monoclinic HfO2 (space group P21/c), Ag on Hf's site, charge -2, spin 1/2, about C1 symmetry, nucleus: O with 3 Hf at 2.08 to 2.20 Å and 1 Ag at 2.13 Å, 2.13 Å from the atom with the most spin by r²SCAN on HSE06 geometries (remark: in a test radical the isotropic part was over 25% off the all-electron value) => ¹⁷O isotropic hyperfine coupling constant -39.9 MHz, anisotropic part b of the ¹⁷O hyperfine interaction (A∥ = a_iso + 2b) -13.6 MHz
α-Al2O3, Hf dopant on an Al site paired with a C dopant on an O site, charge 0, spin 1/2, about C1 symmetry, nucleus: O with 4 Al at 1.85 to 2.01 Å, 2.67 Å from the atom with the most spin by HSE06 hybrid DFT => ¹⁷O isotropic hyperfine coupling constant -12.8 MHz, anisotropic part b of the ¹⁷O hyperfine interaction (A∥ = a_iso + 2b) -5.03 MHz, eQV_zz/h at the ¹⁷O nucleus 2.85 MHz, electric field gradient asymmetry parameter 0.43, site spin magnetisation (Voronoi-cell integration) 0.030 electrons, net s-electron spin within the atom's projector augmented-wave sphere 0.002 electrons